With PET-OMat-S (machine-learned potential), we obtain for Ca3Cd6BiSb2 (C2/m) a lowest optical phonon at the zone centre (negative if imaginary) of 27.19 cm⁻¹.
With PET-MAD-S 1.6 (machine-learned potential), we obtain for Rb2CdZnF6 (Fm-3m) a bulk modulus of 72 GPa.
With DFT-r2SCAN, we obtain for ZrIrLiAl (F-43m) a density of states within about 0.2 eV of the Fermi level of 0.931 states/eV per atom, a mean Fermi velocity of 2.559 10⁵ m/s, a shear modulus (Hill average) of 66.48 GPa, a Young's modulus (Hill average) of 173.1 GPa, an elastic constant C11 of 211.8 GPa and an elastic constant C12 of 112.2 GPa.
With DFT-HSE06, we obtain for CSi4 (I-4m2) a volume of 15.7 Å³/atom.
Calculations on Er2BiTe (R-3m) with MS-PBEl yield a net moment of 1.31 μB/atom.
Calculations on AgCu2Al (I-4m2) with PET-OMat-S (machine-learned potential) yield a lowest optical phonon at the zone centre (negative if imaginary) of 87.99 cm⁻¹.
With DFT-PBEsol, we obtain for CsRb2KH4 (P4/mmm) ((001)-plane biaxial strain: -1.5%) an energy relative to the unstrained cell of 1.218 meV/atom and a mean in-plane stress, positive in tension of -0.508 GPa.
Calculations on ordered InSe0.5S0.5 (P2/m) with rVV10 yield a volume of 29.2 Å³/atom.
Calculations on ordered Sr0.2Ca0.8O (C2/m) ((001)-plane biaxial strain: -1.6%) with vdW-DF3-opt2 yield a computed band gap of 3.44 eV.
Calculations on LaRh2GeP (I4mm) with optB88-vdW yield a density of states within about 0.2 eV of the Fermi level of 0.669 states/eV per atom.
Calculations on WNi3MgZn (I4/mmm) with DFT-r2SCAN yield a volume of 12.6 Å³/atom.
Calculations on CsNaTeBr4Cl2 (C2) with HSE12 yield a mean electron mass of 1.64 m_e.